PBEsol gives Be₂SSe₄Zn₃ (No. 119) a harmonic mean of the directional hole effective masses of 0.339 m_0, a G_VRH of 36.39 GPa, a Young's modulus (Voigt–Reuss–Hill average) of 93.70 GPa, an elastic constant C11 of 128.2 GPa and an elastic constant C12 of 33.11 GPa.
r2SCAN gives C14H14Cl2HgN2O (P-1) (remark: doubtful) a harmonic mean of the directional hole effective masses of 3.084 m_0.
r2SCAN predicts that BiMg₂N₄Sb (No. 31) (remark: doubtful) has a harmonic mean of the directional hole effective masses of 0.918 m_0.
r2SCAN gives AlAsGa₃P₂Sb (No. 1) a harmonic mean of the directional hole effective masses of 0.192 m_0.
TM predicts that Al5InP2As4 (P3m1) (-1% uniaxial strain along [1-100]) has a harmonic mean of the directional hole effective masses of 0.314 m_0 and a tension-positive uniaxial stress of -1.049 GPa.
r2SCAN predicts that aluminium tetraoxycarbide (No. 36) (+2% biaxial strain in the (001) plane, other dimensions held) (remark: doubtful) has a harmonic mean of the directional hole effective masses of 6.077 m_0.
r²SCAN+rVV10 predicts that C₄H₁₂F₄O₂S₂Ge₂ (No. 2) (at 4.5 GPa) has a harmonic mean of the directional hole effective masses of 1.674 m_0.
r2SCAN gives Si3Ge4 (C2/m) (at 4 GPa) a harmonic mean of the directional hole effective masses of 0.159 m_0.
PBEsol predicts that Bi₃Li₄SbSr₄ (No. 107) (+1.5% uniaxial strain along [100], other dimensions held) has a harmonic mean of the directional hole effective masses of 0.180 m_0, a total energy per atom referenced to zero strain of 1.342 meV per atom and a tension-positive uniaxial stress of 0.995 GPa.
PBEsol gives BaAg2SiS3Se (Cmm2) a harmonic mean of the directional hole effective masses of 0.456 m_0, a largest normal-mode wavenumber at the simulation cell's Brillouin-zone center of 515.2 1/cm and a total energy with respect to the Cm-ordered phase of 1.532 meV per atom.
rSCAN predicts that AgCa₂Cl₆Li (No. 146) (+2% biaxial strain in the (0001) plane, other dimensions held) has a harmonic mean of the directional hole effective masses of 3.328 m_0.
r2SCAN predicts that calcium metagermanate wollastonite (remark: doubtful) has a harmonic mean of the directional hole effective masses of 4.500 m_0.
r²SCAN+D3(BJ) gives C₆H₁₈BGaO (No. 14) (at 1 GPa) a harmonic mean of the directional hole effective masses of 3.674 m_0.
PBEsol predicts that K4Li2AlGaP4 (I222) (-0.75% biaxial strain in the (001) plane) (remark: doubtful) has a harmonic mean of the directional hole effective masses of 1.000 m_0.
LDA predicts that GaHg₂NaS₄ (No. 121) (+2.25% biaxial strain in the (001) plane) has a harmonic mean of the directional hole effective masses of 0.297 m_0.
PBEsol predicts that CaO₆Y₂Zr (No. 146) (+4.5% shear strain between [0001] and [11-20]) (remark: doubtful) has a harmonic mean of the directional hole effective masses of 2.540 m_0.
WC gives BK₃Sb₂ (No. 15) a harmonic mean of the directional hole effective masses of 0.661 m_0.
TASK gives FLuS (No. 166) (+3.38% shear strain between [0001] and [11-20]) a harmonic mean of the directional hole effective masses of 0.627 m_0.
PBEsol predicts that dibismuth tetroxide (No. 15) (+3% biaxial strain in the (100) plane, other dimensions held) has a harmonic mean of the directional hole effective masses of 1.854 m_0 and a half-trace of the in-plane stress tensor (compression negative) of 5.878 GPa.
PBEsol+D3(BJ) gives BaCa₂S₈Sr (No. 89) a harmonic mean of the directional hole effective masses of 0.480 m_0.
r2SCAN predicts that Fr4Mg2Se3S (Cm) has a harmonic mean of the directional hole effective masses of 1.454 m_0.
r2SCAN predicts that Ni₃O₈Sr₂ (No. 12) (remark: doubtful) has a harmonic mean of the directional hole effective masses of 2.916 m_0.
SCC-DFTB (tight binding) gives C (C2/m) a harmonic mean of the directional hole effective masses of 0.709 m_0. When C (diamond, Fd-3m) is measured, the hole mass is 1.1 m_e (single crystal, effective mass from Hall data, natural p-type, Hall measurements).
v2-sregTM predicts that O₆SbYZr (No. 163) (remark: doubtful) has a harmonic mean of the directional hole effective masses of 1.945 m_0.
r2SCAN predicts that BiO₆SbSr₂ (No. 148) (on the lattice of Ca2BiSbO6) has a harmonic mean of the directional hole effective masses of 0.986 m_0 and a median energy of optical transitions of 8.093 eV.
r2SCAN predicts that MgIn2O4 (Cmce) has a harmonic mean of the directional hole effective masses of 0.691 m_0.
r²SCAN+D3(BJ) gives C₁₆H₁₀HgN₄O₂ (No. 2) (at 1.5 GPa) a harmonic mean of the directional hole effective masses of 1.446 m_0.
r2SCAN gives Al₃BGa₂N₆ (No. 146) a harmonic mean of the directional hole effective masses of 0.690 m_0.
rev-vdW-DF2 predicts that carbon dioxide-I (at 2 GPa) (remark: doubtful) has a harmonic mean of the directional hole effective masses of 3.688 m_0.
LDA gives MgAu2SiS4 (I-42m) a harmonic mean of the directional hole effective masses of 0.312 m_0.
mBJ predicts that AgGa₂NaS₄ (No. 121) (remark: doubtful) has a harmonic mean of the directional hole effective masses of 1.571 m_0.
r²SCAN+rVV10 gives InSSb₃Te₅ (No. 8) (remark: doubtful) a harmonic mean of the directional hole effective masses of 0.253 m_0.